| Formula | Theory | Remark | EWF [eV] |
|---|---|---|---|
| crystalline Hf on a-HfO₂, interfacial oxygen 4.5 nm⁻² | DFT (r2SCAN) | a learned potential made the glass; this method failed its lab check | 3.502 |
| crystalline Ir₃Cr on a-HfO₂ | DFT (r2SCAN) | a learned potential made the glass; this method failed its lab check | 4.765 |
| largely disordered Ni₃Ba on a-ZrO₂, interfacial oxygen 4.5 nm⁻² | DFT (r2SCAN) | a learned potential made the glass; this method failed its lab check | 3.871 |
| crystalline Ta₃Zr on a-HfO₂, interfacial oxygen 2 nm⁻² | DFT (r2SCAN) | a learned potential made the glass; this method failed its lab check | 3.678 |